Formula	Symmetry	Theory	Result
Pt	No. 229	DFT-r2SCAN	DOS within ~0.2 eV of EF 0.904 states/eV per atom; mean Fermi velocity ⟨vF⟩ 7.268 10⁵ m/s
Ir4N	Pm-3m	DFT-PBEsol	DOS within ~0.2 eV of EF 1.426 states/eV per atom; C44 46.83 GPa